{"compound": "CoMoO(PO4)", "space_group": "Pnma", "method": "r2SCAN+U", "average volume per atom [A^3/atom]": 12}
{"compound": "Ti2VFeAs2", "space_group": "Immm", "method": "r²SCAN", "ρ [g cm⁻³]": 6.66, "cohesive energy [eV/atom]": 4.84, "density of states at the Fermi energy [per eV per atom]": 0.568}
{"compound": "AgClF4", "space_group": "I4/mcm", "method": "r²SCAN", "ρ [g cm⁻³]": 4.26, "formation energy ΔE_cp relative to the most competing phases [meV per atom]": 104, "cohesive energy [eV/atom]": 2.14}
{"compound": "ZrBeB", "space_group": "P63/mmc", "method": "r²SCAN", "modulus of rigidity [GPa]": 157, "Young's modulus (Y) [GPa]": 364}
{"compound": "LiIr3", "space_group": "P63/mmc", "method": "r²SCAN", "net spin moment [μB per atom]": 0.0}
{"compound": "ordered Mg0.75Zn0.25S", "space_group": "Cmmm", "method": "r2SCANh", "calculated minimum vertical gap between the valence and conduction bands [eV]": 2.65, "ρ [g cm⁻³]": 3.21, "formation energy ΔE_cp relative to the most competing phases [meV per atom]": 88}
{"compound": "YIrTe", "space_group": "F-43m", "method": "r²SCAN", "calculated electronic band gap [eV]": 0.0}
{"compound": "Lu2CuTiO6", "space_group": "Pmc21", "method": "r2SCAN+U", "max. atomic moment [Bohr magnetons]": 0.64, "magnetisation μ_0M [T]": 0.00, "E(lowest non-FM order) − E(FM) [meV per magnetic atom]": -6.2}
{"compound": "Ti(PO4)F", "space_group": "C2/c", "method": "r2SCAN+rVV10", "E_form [eV/atom]": -3.0}
{"compound": "Ho5Tl3", "space_group": "C2/m", "method": "GGA-PBEsol", "ω_ln [meV]": 6.5, "London magnetic penetration depth of the defect-free crystal [nm]": 157, "intrinsic coherence length ξ_0 [nm]": 54, "relative width of the superconducting gap distribution on the Fermi surface [%]": 38, "λ × mean-squared phonon energy [meV²]": 50}
{"compound": "AlWF6", "space_group": "C2/m", "method": "r2SCAN+U", "ρ [g cm⁻³]": 5.38}
{"compound": "LiTiP2S6", "space_group": "P312", "method": "r2SCAN+rVV10", "average volume per atom [A^3/atom]": 20}
{"compound": "DyWB3", "space_group": "P21/m", "method": "GGA-PBE", "compression modulus [GPa]": 212}
{"compound": "NeV2S4", "space_group": "C2/m", "method": "r²SCAN", "calculated minimum vertical gap between the valence and conduction bands [eV]": 0.21}
{"compound": "ordered CsHg0.5Zn0.5F3", "space_group": "P-6m2", "method": "r²SCAN", "electronic part of the relative permittivity at the r²SCAN level": 2.63}
{"compound": "Cs3Mo2Cl9", "space_group": "P-3m1", "method": "r2SCAN+rVV10", "max. atomic moment [Bohr magnetons]": 1.94, "magnetisation μ_0M [T]": 0.00, "E(lowest non-FM order) − E(FM) [meV per magnetic atom]": -56}
{"compound": "KFe2S3", "space_group": "Cmcm", "measured": "density 3.1 g/cm³ (rasvumite, measured specific gravity)", "method": "r²SCAN", "ρ [g cm⁻³]": 2.97, "formation energy ΔE_cp relative to the most competing phases [meV per atom]": -32, "cohesive energy [eV/atom]": 4.08}
{"compound": "K3SbS2F4", "space_group": "P-1", "method": "r²SCAN", "average volume per atom [A^3/atom]": 22}
{"compound": "RhBe", "space_group": "Pm-3m", "measured": "density 9.036 g/cm³ (X-ray density)", "method": "GGA-PBE", "ρ [g cm⁻³]": 8.65, "formation energy ΔE_cp relative to the most competing phases [meV per atom]": -220, "cohesive energy [eV/atom]": 5.33, "density of states at the Fermi energy [per eV per atom]": 0.70}
{"compound": "V14Se3S25", "space_group": "P3", "method": "r2SCAN+rVV10", "average volume per atom [A^3/atom]": 19}
{"compound": "Cs4Na4Ir2O9", "space_group": "C2/m", "method": "r²SCAN", "max. atomic moment [Bohr magnetons]": 1.19, "magnetisation μ_0M [T]": 0.00, "E(lowest non-FM order) − E(FM) [meV per magnetic atom]": -3}
{"compound": "BaReO2N", "space_group": "P4/mmm", "system": "no spin", "method": "r²SCAN", "E_form [eV/atom]": -1.7}
{"compound": "Na2Tl3MnO4", "space_group": "P1", "method": "r²SCAN", "max. atomic moment [Bohr magnetons]": 3.06, "magnetisation μ_0M [T]": 0.00, "E(lowest non-FM order) − E(FM) [meV per magnetic atom]": -8}
{"compound": "Gd3O4Br", "space_group": "P4/mmm", "method": "r2SCAN+rVV10", "calculated electronic band gap [eV]": 1.6}